First-principles data

A Ga atom (bonded to 5 O; 3.75 Å from the defect) at interstitial H (charge -1; as H on metal; nearest metals Zn at 1.7 Å, Zn at 1.8 Å, Zn at 3.5 Å, Ga at 3.6 Å and In at 3.7 Å) in amorphous InGaZnO4 of low density (5.24 g/cm³) was studied in DFT (r2SCAN) (remark: such values missed their lab check; a learned potential made the glass; usually not the lowest form at this charge; includes a lasting rearrangement of the glass), where its C_Q (e²qQ/h) of ⁷¹Ga equals -5.3 MHz and its EFG asymmetry parameter η equals 0.55.